Calculated properties

We ran DFT (r2SCAN) on orthorhombic Mg4Cs2Se3S (Amm2, No. 38) and found that its electronic density of states near the Fermi level (within about 0.2 eV) is 0.255 states/eV per atom.
When TiGaSi (Cmcm) (+1.2% biaxial strain in the (001) plane) is calculated with DFT (PBEsol), the electronic density of states near the Fermi level (within about 0.2 eV) is 0.518 states/eV per atom, the strain energy per atom is 2.971 meV atom⁻¹ and the mean in-plane stress (negative in compression) is 2.580 GPa.
When Ti2WCu6 (P6/mmm) is calculated with MS2, the electronic density of states near the Fermi level (within about 0.2 eV) is 0.369 states/eV per atom.
We ran vdW-DF2 on tetragonal CoMoZrHf (P4mm, No. 99) (lattice fixed to that of HfZrMoRh) and found that its electronic density of states near the Fermi level (within about 0.2 eV) is 0.926 states/eV per atom, its average v_F is 3.296 10⁵ m/s, its spin polarisation near the Fermi level is -9.71 % and its maximum local spin moment is 0.712 Bohr magnetons.
When cubic Pd3Ge (Pm-3m, No. 221) (lattice fixed to that of Pd3Sn) is calculated with DFT (PBEsol), the electronic density of states near the Fermi level (within about 0.2 eV) is 0.352 states/eV per atom and the average v_F is 2.115 10⁵ m/s.
We ran hybrid DFT (HSE06) on TiTaZrAl5 (P4/mmm) and found that its electronic density of states near the Fermi level (within about 0.2 eV) is 0.350 states/eV per atom, its modulus of rigidity (Hill average) is 83.73 GPa, its VRH Young's modulus is 204.6 GPa, its C11 is 196.0 GPa, its C12 is 115.1 GPa and its C13 is 61.64 GPa.
We ran BEEF-vdW on hexagonal VMoS2Se2 (P-6m2, No. 187) (remark: doubtful: it relaxed to a cell whose proportions differ from the given one's by over 8%) and found that its electronic density of states near the Fermi level (within about 0.2 eV) is 0.352 states/eV per atom, its spin polarisation near the Fermi level is -53.39 % and its maximum local spin moment is 0.921 Bohr magnetons.
When cubic InNiRhCd (F-43m, No. 216) is calculated with r2SCAN+rVV10, the electronic density of states near the Fermi level (within about 0.2 eV) is 0.583 states/eV per atom and the average v_F is 4.704 10⁵ m/s.
We ran EV93 on MnFePd (I4mm) (remark: not the ground state) and found that its electronic density of states near the Fermi level (within about 0.2 eV) is 0.607 states/eV per atom, its average v_F is 3.282 10⁵ m/s, its spin polarisation near the Fermi level is -51.37 % and its maximum local spin moment is 3.540 Bohr magnetons.
We ran DFT-LDA on rhombohedral SnAg2Au2Sb (R3m, No. 160) and found that its electronic density of states near the Fermi level (within about 0.2 eV) is 0.324 states/eV per atom.
We ran DFT (r2SCAN) on trigonal B4N2PAs (P3m1, No. 156) (pressure: 12 GPa) and found that its electronic density of states near the Fermi level (within about 0.2 eV) is 0.063 states/eV per atom.
We ran DFT-LDA on tetragonal NiZnYGe2 (I-4m2, No. 119) and found that its electronic density of states near the Fermi level (within about 0.2 eV) is 0.233 states/eV per atom.